| formula | theory | remark | result |
|---|---|---|---|
| Pm-3m AuZn(100) on P63mc CdS(11-20) | r²SCAN+rVV10 | this method failed a lab check: work of separation | work of separation per unit area 1.11 J m-2 |
| NiAl (110) in contact with V-ended V2AlC (0001) | r²SCAN+rVV10 | - | interface separation energy 4.44 J m-2; work of adhesion (capped at twice the metal surface energy) 4.00 J m-2; angle of contact 0 deg; interface distance d_int 2.14 angstrom |
| Pt (111) in contact with Si2N2O (010) | r²SCAN+rVV10 | this method failed its lab check | interface separation energy 2.14 J m-2; work of adhesion (capped at twice the metal surface energy) 2.14 J m-2; angle of contact 89 deg |
| DyH2 (110) [Fm-3m]/FeS2 (100) [Pa-3] | r²SCAN+rVV10 | this method failed a lab check: work of separation | work of separation per unit area 2.34 J m-2 |